Simulation summary

1. B1 C2 Sc2, (110) slab, ~9 Å thick, outermost Sc replaced by Be: DFT (PBEsol) vacuum work function 5.6 eV
2. α-WB (I4$_1$/amd), (110) face, film thickness 5.6 Å: r2SCAN meta-GGA (remark: doubtful: it includes the strain energy of another functional's geometry) surface formation energy 2.7 J m⁻²
3. Hf1 O6 Sn1 Zn2 (Cm): SevenNet-l3i5+D3(BJ) (machine-learned potential) average volume per atom 12 Å³/atom
4. Hg2 S1 Se1 (P3m1), (11-20) face, film thickness 8.5 Å: DFT (PBEsol) EA 4.7 eV